Simulation summary

Cu$_2$CdSiS$_3$Te (#8) by B3LYP -> theoretical smallest direct gap 2.171 eV
Ba$_6$ZrO$_8$ (barium zirconium oxide) (#225), +2.25% shear strain between [110] and [001] by HSE06 -> theoretical smallest direct gap 4.020 eV, energy relative to the unstrained cell 1.336 meV/atom, shear stress 0.933 GPa
PbCdF4 (P4/mmm), at 10 GPa by HSE06 -> theoretical smallest direct gap 5.320 eV, hole mass (harmonic mean over directions) 2.141 m_e
La$_2$YScO$_6$ (lanthanum yttrium scandium oxide) (#14), +1.6% biaxial strain in the (001) plane by HSE06 -> theoretical smallest direct gap 6.014 eV, energy relative to the unstrained cell 5.960 meV/atom, mean in-plane stress, positive in tension 4.281 GPa
Rb4AuI2Cl (P-1) by DD-r2SCANH -> theoretical smallest direct gap 5.035 eV
Bi$_2$TeO$_6$ (#41), -1.5% biaxial strain in the (001) plane by PBEsol -> theoretical smallest direct gap 1.342 eV
In3AlNAs3 (P3m1), +1.2% biaxial strain in the (0001) plane by r2SCANh -> theoretical smallest direct gap 0.239 eV
NiPtOCl$_2$ (#15) by revTPSS -> theoretical smallest direct gap 0.555 eV